Computed values

Task: estimate the AM05 result for braunite (Mn7SiO12) (remark: in its own antiferromagnetic order).
Answer: net magnetization 0.00 μB per atom